Calculated properties

Zr solute at the Mo(110)∥BLG coincidence-lattice interface, one solute atom per 1.12 nm², matched at 16:22 surface cells, rotated by 6.2°, graphene strained by -0.1% and -2.6% | r²SCAN+rVV10 (remark: not checked against measurements; an idealized interface, with no sites tried inside the graphene) | free-surface segregation energy from a substitutional site in bulk Mo (negative if bound) (solute on the graphene fracture surface) 4.27 eV
Na at the bcc Mo Σ9 (114)[1-10] symmetric tilt GB, 0.84 nm² per solute atom | r²SCAN (remark: not checked against measurements) | energy change on moving the solute from a substitutional site in bulk Mo to its most stable site on either fracture surface -4.23 eV
Ru at the Mo(110)/TiN(111) coincidence interface with N-terminated TiN, 0.98 nm² of interface per solute atom, surface cell ratio 14:13, relative rotation 0.8°, residual TiN strain 0.2% / -2.7% | r²SCAN (remark: not checked against measurements; an idealized interface, with no sites tried inside the TiN; the fracture surfaces are metastable) | free-surface segregation energy of a substitutional solute in molybdenum, segregated to the Mo fracture surface (negative if bound) -1.01 eV
magnesium at the coincidence-lattice interface of molybdenum (110) with the tantalum-terminated (0001) face of WC-type TaN, 1.05 nm² of interface per solute atom, surface cell ratio 15:14, relative rotation 0.4°, residual TaN strain 1.4% / -0.7% | r²SCAN (remark: not checked against measurements; an idealized interface, with no sites tried inside the TaN; the host has moments that may be an artifact) | ΔE_seg^s, bulk Mo substitutional site → TaN fracture surface (negative if segregation is favored) -1.62 eV